Calculated properties

germanium difluoride in Pnma, No. 62, p-type carriers by r²SCAN + SOC -> Seebeck coefficient at 600 K and a carrier concentration of 1e+18 cm⁻³ 844 μV K⁻¹, Seebeck coefficient at 600 K and a carrier concentration of 1e+19 cm⁻³ 646 μV K⁻¹, Seebeck coefficient at 600 K and a carrier concentration of 1e+20 cm⁻³ 448 μV K⁻¹, Seebeck coefficient at 600 K and a carrier concentration of 1e+21 cm⁻³ 251 μV K⁻¹
cubic Ag2O in Pn-3m, electrons by r²SCAN + SOC (remark: The undoped crystal's own electrons and holes change the coefficient by 10 μV/K or more up to 10¹⁹ per cm³ at 300 K, up to 10¹⁹ at 600 K and up to 10²⁰ at 900 K, and the second set's often at heavier doping and lower temperature too. Those values hang on the gap, and on giving electrons and holes the same relaxation time. r2SCAN usually makes a gap too narrow. HSE06 gives these bands a gap of 0.99 eV) -> Seebeck coefficient at 600 K and a carrier concentration of 1e+18 cm⁻³ -79 μV K⁻¹, Seebeck coefficient at 600 K and a carrier concentration of 1e+19 cm⁻³ -131 μV K⁻¹, Seebeck coefficient at 600 K and a carrier concentration of 1e+20 cm⁻³ -127 μV K⁻¹
lithium perchlorate in Pnma, No. 62, conduction electrons by HSE06 + SOC -> Seebeck coefficient at 600 K and a carrier concentration of 1e+18 cm⁻³ -553 μV K⁻¹, Seebeck coefficient at 600 K and a carrier concentration of 1e+19 cm⁻³ -356 μV K⁻¹, Seebeck coefficient at 600 K and a carrier concentration of 1e+20 cm⁻³ -172 μV K⁻¹, Seebeck coefficient at 600 K and a carrier concentration of 1e+21 cm⁻³ -55 μV K⁻¹
ScPSe<sub>4</sub> in P-1, No. 2, p-type carriers by HSE06 + SOC -> Seebeck coefficient at 600 K and a carrier concentration of 1e+18 cm⁻³ 677 μV K⁻¹, Seebeck coefficient at 600 K and a carrier concentration of 1e+19 cm⁻³ 479 μV K⁻¹, Seebeck coefficient at 600 K and a carrier concentration of 1e+20 cm⁻³ 281 μV K⁻¹, Seebeck coefficient at 600 K and a carrier concentration of 1e+21 cm⁻³ 95 μV K⁻¹
ZnAlPS in R3m, No. 160, p-type carriers by r²SCAN + SOC -> Seebeck coefficient at 600 K and a carrier concentration of 1e+18 cm⁻³ 638 μV K⁻¹, Seebeck coefficient at 600 K and a carrier concentration of 1e+19 cm⁻³ 440 μV K⁻¹, Seebeck coefficient at 600 K and a carrier concentration of 1e+20 cm⁻³ 249 μV K⁻¹, Seebeck coefficient at 600 K and a carrier concentration of 1e+21 cm⁻³ 96 μV K⁻¹
strontium arsenide in Pnma, No. 62, p-type carriers by r²SCAN + SOC (remark: The undoped crystal's own electrons and holes change the coefficient by 10 μV/K or more up to 10¹⁸ per cm³ at 900 K, and the second set's often at heavier doping and lower temperature too. Those values hang on the gap, and on giving electrons and holes the same relaxation time. r2SCAN usually makes a gap too narrow. HSE06 gives these bands a gap of 1.38 eV) -> Seebeck coefficient at 600 K and a carrier concentration of 1e+18 cm⁻³ 624 μV K⁻¹, Seebeck coefficient at 600 K and a carrier concentration of 1e+19 cm⁻³ 428 μV K⁻¹, Seebeck coefficient at 600 K and a carrier concentration of 1e+20 cm⁻³ 242 μV K⁻¹, Seebeck coefficient at 600 K and a carrier concentration of 1e+21 cm⁻³ 95 μV K⁻¹
As<sub>2</sub>Se<sub>2</sub>S in R-3m, No. 166, conduction electrons by HSE06 + SOC -> Seebeck coefficient at 600 K and a carrier concentration of 1e+18 cm⁻³ -446 μV K⁻¹, Seebeck coefficient at 600 K and a carrier concentration of 1e+19 cm⁻³ -267 μV K⁻¹, Seebeck coefficient at 600 K and a carrier concentration of 1e+20 cm⁻³ -146 μV K⁻¹, Seebeck coefficient at 600 K and a carrier concentration of 1e+21 cm⁻³ -76 μV K⁻¹
Ba<sub>4</sub>Ti<sub>3</sub>O<sub>10</sub> in I4/mmm, No. 139, p-type carriers by HSE06 + SOC -> Seebeck coefficient at 600 K and a carrier concentration of 1e+18 cm⁻³ 792 μV K⁻¹, Seebeck coefficient at 600 K and a carrier concentration of 1e+19 cm⁻³ 594 μV K⁻¹, Seebeck coefficient at 600 K and a carrier concentration of 1e+20 cm⁻³ 398 μV K⁻¹, Seebeck coefficient at 600 K and a carrier concentration of 1e+21 cm⁻³ 215 μV K⁻¹
InGaSnO5 in P2/m, holes by r²SCAN + SOC (remark: The holes are so heavy that they may hop rather than move in bands, which the calculation assumes) -> Seebeck coefficient at 600 K and a carrier concentration of 1e+18 cm⁻³ 846 μV K⁻¹, Seebeck coefficient at 600 K and a carrier concentration of 1e+19 cm⁻³ 648 μV K⁻¹, Seebeck coefficient at 600 K and a carrier concentration of 1e+20 cm⁻³ 450 μV K⁻¹, Seebeck coefficient at 600 K and a carrier concentration of 1e+21 cm⁻³ 252 μV K⁻¹
pyrite platinum diphosphide, conduction electrons by HSE06 + SOC -> Seebeck coefficient at 600 K and a carrier concentration of 1e+18 cm⁻³ -682 μV K⁻¹, Seebeck coefficient at 600 K and a carrier concentration of 1e+19 cm⁻³ -486 μV K⁻¹, Seebeck coefficient at 600 K and a carrier concentration of 1e+20 cm⁻³ -304 μV K⁻¹, Seebeck coefficient at 600 K and a carrier concentration of 1e+21 cm⁻³ -161 μV K⁻¹
Na<sub>2</sub>C<sub>6</sub>O<sub>4</sub>Br<sub>2</sub>·4H<sub>2</sub>O in P-1, No. 2, p-type carriers by HSE06 + SOC -> Seebeck coefficient at 600 K and a carrier concentration of 1e+18 cm⁻³ 721 μV K⁻¹, Seebeck coefficient at 600 K and a carrier concentration of 1e+19 cm⁻³ 522 μV K⁻¹, Seebeck coefficient at 600 K and a carrier concentration of 1e+20 cm⁻³ 323 μV K⁻¹, Seebeck coefficient at 600 K and a carrier concentration of 1e+21 cm⁻³ 115 μV K⁻¹
PdSe<sub>2</sub>O<sub>5</sub> in C2/c, No. 15, p-type carriers by r²SCAN + SOC (remark: The undoped crystal's own electrons and holes change the coefficient by 10 μV/K or more up to 10¹⁸ per cm³ at 900 K, and the second set's often at heavier doping and lower temperature too. Those values hang on the gap, and on giving electrons and holes the same relaxation time. r2SCAN usually makes a gap too narrow. HSE06 gives these bands a gap of 2.84 eV) -> Seebeck coefficient at 600 K and a carrier concentration of 1e+18 cm⁻³ 761 μV K⁻¹, Seebeck coefficient at 600 K and a carrier concentration of 1e+19 cm⁻³ 562 μV K⁻¹, Seebeck coefficient at 600 K and a carrier concentration of 1e+20 cm⁻³ 364 μV K⁻¹, Seebeck coefficient at 600 K and a carrier concentration of 1e+21 cm⁻³ 160 μV K⁻¹
tantalum dioxide in I4<sub>1</sub>/a, No. 88, conduction electrons by HSE06 + SOC -> Seebeck coefficient at 600 K and a carrier concentration of 1e+18 cm⁻³ -747 μV K⁻¹, Seebeck coefficient at 600 K and a carrier concentration of 1e+19 cm⁻³ -549 μV K⁻¹, Seebeck coefficient at 600 K and a carrier concentration of 1e+20 cm⁻³ -352 μV K⁻¹, Seebeck coefficient at 600 K and a carrier concentration of 1e+21 cm⁻³ -168 μV K⁻¹
Sr<sub>2</sub>LaBiO<sub>6</sub> in R-3, No. 148, p-type carriers by HSE06 + SOC -> Seebeck coefficient at 600 K and a carrier concentration of 1e+18 cm⁻³ 796 μV K⁻¹, Seebeck coefficient at 600 K and a carrier concentration of 1e+19 cm⁻³ 598 μV K⁻¹, Seebeck coefficient at 600 K and a carrier concentration of 1e+20 cm⁻³ 400 μV K⁻¹, Seebeck coefficient at 600 K and a carrier concentration of 1e+21 cm⁻³ 210 μV K⁻¹
MgCd3O4 in P-43m, holes by r²SCAN + SOC (remark: The undoped crystal's own electrons and holes change the coefficient by 10 μV/K or more up to 10¹⁸ per cm³ at 600 K and up to 10¹⁹ at 900 K, and the second set's often at heavier doping and lower temperature too. Those values, of which some even have their sign reversed, hang on the gap, and on giving electrons and holes the same relaxation time. r2SCAN usually makes a gap too narrow. HSE06 gives these bands a gap of 1.83 eV) -> Seebeck coefficient at 600 K and a carrier concentration of 1e+18 cm⁻³ 840 μV K⁻¹, Seebeck coefficient at 600 K and a carrier concentration of 1e+19 cm⁻³ 665 μV K⁻¹, Seebeck coefficient at 600 K and a carrier concentration of 1e+20 cm⁻³ 467 μV K⁻¹, Seebeck coefficient at 600 K and a carrier concentration of 1e+21 cm⁻³ 268 μV K⁻¹
Ba<sub>3</sub>Ag<sub>2</sub>S<sub>4</sub> in C2/m, No. 12, p-type carriers by r²SCAN + SOC -> Seebeck coefficient at 600 K and a carrier concentration of 1e+18 cm⁻³ 700 μV K⁻¹, Seebeck coefficient at 600 K and a carrier concentration of 1e+19 cm⁻³ 502 μV K⁻¹, Seebeck coefficient at 600 K and a carrier concentration of 1e+20 cm⁻³ 308 μV K⁻¹, Seebeck coefficient at 600 K and a carrier concentration of 1e+21 cm⁻³ 140 μV K⁻¹